First-principles data

formula; symmetry; method; surface energy [J/m²]
LaSnBO5 (10-10); P3_1; r²SCAN; 0.96